1. Ga2Sn2Bi (I4/mmm), (101) surface, 3.8 Å film: r²SCAN mean NN distance 2.752 Å, slab thickness between the outermost nuclei 1.966 Å
2. HfRhAs (P$\bar{6}$2m), (10$\bar{1}$0) face, film thickness 5.7 Å: r²SCAN mean NN distance 2.593 Å, slab thickness between the outermost nuclei 4.232 Å, shortest interatomic distance d$_{min}$ 2.476 Å
3. LaYCu2Si2, (11-20) film, about 8 Å thick (on the ordered crystal's own axes), with Ag for the outermost Cu: GGA-PBEsol mean NN distance 2.573 Å, height difference Δz between the highest and lowest atoms 6.475 Å, substituent–host NN distance in the slab 2.465 Å
4. Ti$_4$InSbN$_2$ (P$\bar{6}$m2), (11$\bar{2}$0) face, film thickness 7.9 Å: r²SCAN mean NN distance 2.235 Å, slab thickness between the outermost nuclei 7.495 Å, shortest interatomic distance d$_{min}$ 1.972 Å